DFT results

Ag₂SeO₃ (#14), phosphorus-for-oxygen substitution (P_O) (site 3 of 3), 4.17% P-doped by GGA-PBEsol → lattice constant a 4.784 Å, lattice constant b 10.04 Å, lattice constant c 7.341 Å, mean distance from the doped site to its nearest neighbour 2.310 Å, change in volume per atom 4.214 %
GeSb₂Se₂Te₂ (#8), sulfur-for-tellurium substitution (S_Te) (next to 3 Ge and 3 Sb), 1/12 substitution by r2SCAN+rVV10 → lattice constant a 7.098 Å, lattice constant b 4.098 Å, lattice constant c 27.30 Å, mean distance from the doped site to its 6 nearest neighbours 3.088 Å, change in volume per atom -0.822 %
KTl (Cmce) by r²SCAN → lattice constant a 15.59 Å, lattice constant b 15.29 Å, lattice constant c 8.043 Å
Sn₇Ge₂Si₇ (#3), gallium-for-tin substitution (Ga_Sn) (site 4 of 5), 1/14 substitution by r²SCAN → lattice constant a 5.913 Å, lattice constant b 5.967 Å, lattice constant c 11.84 Å, mean distance from the doped site to its 4 nearest neighbours 2.432 Å, change in volume per atom -1.450 %
Zn₃S₂Te (#9), phosphorus-for-sulfur substitution (P_S) (site 1 of 2), 1/12 substitution by r²SCAN → lattice constant a 6.895 Å, lattice constant b 11.98 Å, lattice constant c 6.848 Å, mean distance from the doped site to its 4 nearest neighbours 2.317 Å, change in volume per atom 0.035 %
MgSnIn₄Se₈ (#160) by r²SCAN → lattice constant a 8.175 Å, lattice constant c 19.82 Å
Hf2FePtSb2 (I-42d) by r²SCAN → lattice constant a 6.224 Å, lattice constant c 12.31 Å
Ti₈Ta₂C₅ (#2), vanadium-for-titanium substitution (site 2 of 4), 1/16 substitution by GGA-PBEsol → lattice constant a 3.055 Å, lattice constant b 5.915 Å, lattice constant c 10.99 Å, mean distance from the doped site to its 3 nearest neighbours 2.009 Å, change in volume per atom -0.825 %
MgZr₂In (#123), tin-for-indium substitution (Sn_In), 1/8 substitution by r²SCAN → lattice constant a 4.415 Å, lattice constant c 4.480 Å, mean distance from the doped site to its 12 nearest neighbours 3.136 Å, change in volume per atom -0.001 %
Sc₃InAl₄N₈ (#8) by r²SCAN → lattice constant a 19.93 Å, lattice constant b 3.043 Å, lattice constant c 5.329 Å
MgInSnBi, thin film exposing the (110) face, slab thickness of about 7 Å, surface indexed in the ordered cell by GGA-PBEsol → lattice constant a 4.860 Å, lattice constant b 8.838 Å, mean distance to the nearest neighbour 3.135 Å, height between the outermost atoms 4.884 Å
TiMnGaC (#187) by r²SCAN → lattice constant a 2.991 Å, lattice constant c 12.74 Å
SrLa₃Al₈ (#156), gallium-for-aluminum substitution (Ga_Al) (site 1 of 4), 1/24 substitution by r²SCAN → lattice constant a 5.758 Å, lattice constant c 9.478 Å, mean distance from the doped site to its 6 nearest neighbours 2.899 Å, change in volume per atom -0.058 %
YZrAs (#129), bismuth-for-arsenic substitution (Bi_As), 1/8 substitution by r²SCAN → lattice constant a 4.152 Å, lattice constant c 7.978 Å, mean distance from the doped site to its 9 nearest neighbours 3.090 Å, change in volume per atom 2.378 %
La3ScPd12 (P4/mmm) by r²SCAN → lattice constant a 4.154 Å, lattice constant c 16.52 Å
Sr₄Zn₃Si (#25), gallium-for-zinc substitution (Ga_Zn) (site 1 of 3), 1/12 substitution by r²SCAN → lattice constant a 4.399 Å, lattice constant b 4.675 Å, lattice constant c 11.93 Å, mean distance from the doped site to its 2 nearest neighbours 2.562 Å, change in volume per atom 0.033 %
TaPd₂ (#69) by r²SCAN → lattice constant a 4.743 Å, lattice constant b 4.744 Å, lattice constant c 8.420 Å, density 13.81 g/cm³, mean distance to the nearest neighbour 2.738 Å, mean distance from Ta to its 10 nearest neighbours 2.759 Å
HgGaAlS₃Se (#1) by r²SCAN → lattice constant a 5.622 Å, lattice constant b 5.678 Å, lattice constant c 6.479 Å
Zr2Ti4NbN7 (R-3m) by r²SCAN → lattice constant a 3.086 Å, lattice constant c 52.96 Å
MgNiP (P63/mmc) by r²SCAN → lattice constant a 3.730 Å, lattice constant c 7.394 Å
fluorite-type PtSn2 (Fm-3m), Lu substituting for Sn, 1 in 16 by r²SCAN → lattice constant a 6.479 Å, mean distance from the doped site to its 4 nearest neighbours 2.802 Å, change in volume per atom -0.066 %
TiCoAl (#63) by r²SCAN → lattice constant a 3.880 Å, lattice constant b 10.38 Å, lattice constant c 4.010 Å, density 5.502 g/cm³, mean distance to the nearest neighbour 2.455 Å, shortest distance between two atoms 2.440 Å
TaNbW₂S₈ (#187), antimony-for-sulfur substitution (Sb_S) (site 2 of 4), 1/24 substitution by r2SCAN+D3(BJ) → lattice constant a 3.256 Å, lattice constant c 24.73 Å, mean distance from the doped site to its 3 nearest neighbours 2.773 Å, change in volume per atom 1.446 %
LuCuCoP₂ (#119) by r²SCAN → lattice constant a 3.800 Å, lattice constant c 9.481 Å, density 8.717 g/cm³, mean distance to the nearest neighbour 2.396 Å, shortest distance between two atoms 2.265 Å
Bi₂O₂Se (#139), silicon-for-oxygen substitution (Si_O), 1/10 substitution by r²SCAN → lattice constant a 4.019 Å, lattice constant c 12.37 Å, mean distance from the doped site to its 4 nearest neighbours 2.693 Å, change in volume per atom 7.267 %
Ta₃Mo₈ (#12), hafnium-for-tantalum substitution (Hf_Ta) (site 2 of 2), 1/9 substitution by r²SCAN → lattice constant a 13.19 Å, lattice constant b 4.507 Å, lattice constant c 6.966 Å, mean distance from the doped site to its 8 nearest neighbours 2.812 Å, change in volume per atom 0.442 %
Sr₂HfSnO₆ (#87) by r²SCAN → lattice constant a 5.717 Å, lattice constant c 8.230 Å
Ti5Te4 (I4/m), Mn substituting for Ti (12-fold site), 10% Mn by GGA-PBEsol → lattice constant a 10.00 Å, lattice constant c 3.680 Å, mean distance from the doped site to its 12 nearest neighbours 2.866 Å, change in volume per atom -0.965 %
KScS₂ (#166), chlorine-for-sulfur substitution (Cl_S), 1/14 substitution by r²SCAN → lattice constant a 3.828 Å, lattice constant c 21.74 Å, mean distance from the doped site to its 3 nearest neighbours 2.811 Å, change in volume per atom 0.007 %
La2Zn2AsSbO2 (P4mm) by r²SCAN → lattice constant a 4.158 Å, lattice constant c 9.366 Å
Co₂PtPd (#129) by GGA-PBEsol → lattice constant a 2.656 Å, lattice constant c 14.49 Å, density 13.62 g/cm³, mean distance to the nearest neighbour 2.549 Å, shortest distance between two atoms 2.411 Å
Sc₅C (#166), phosphorus-for-carbon substitution (P_C), 1/4 substitution by r²SCAN → lattice constant a 3.367 Å, lattice constant c 40.87 Å, mean distance from the doped site to its 6 nearest neighbours 2.471 Å, change in volume per atom 3.283 %